Simulation summary

## CaGeHfO5 (C2/c), biaxially strained by +3% in the (001) plane, cell otherwise fixed
RS-DDH+SOC results
calculated Eg (direct): 6.342 eV

## AgCuTl2S4 (I-42m)
r²SCAN results
formation energy: -0.29 eV per atom

## zinc-blende beryllium selenide (F-43m), shear strain of +4.5% between the [001] and [110] directions
HSE results
calculated Eg (direct): 5.018 eV
expt.: unstrained BeSe (zincblende, F-43m): smallest direct gap = 5.5 eV (direct gap at zone centre)

## HfZrMn4 (F-43m), +0.5% uniaxial strain along [110]
PET-OMat-S (machine-learned potential) results
volume per atom: 14.3 A^3/atom

## potassium lithium tin sulfide (KLiSnS2) (C2/m)
MN15-L results
electron effective mass: 0.35 m_0

## CdZn4S3Se2 (R3m)
MACE-MPA-0 (machine-learned potential) results
G_Hill: 24.82 GPa
Hill-averaged Young's modulus: 65.29 GPa
second-order elastic constant C11: 93.03 GPa
second-order elastic constant C12: 44.62 GPa
second-order elastic constant C13: 35.44 GPa
second-order elastic constant C33: 113.5 GPa

## AsCd2I (I-42d)
PBEsol+D3 results
bulk elastic modulus: 45 GPa

## strontium bismuth oxide (SrBi2O6) (P-31m), (10-10) biaxial strain, ε = +1.5%
PET-MAD-S 1.6 (machine-learned potential) results
remark: without LO-TO splitting
highest optical phonon frequency at Γ: 567 1/cm